First-principles data

Re3Co in R-3m, No. 166; r2SCAN meta-GGA; mass per unit volume: 18.93 g/cm^3; cohesive energy (E_coh): 6.82 eV/atom; total density of states (TDOS) at EF: 0.76 per eV per atom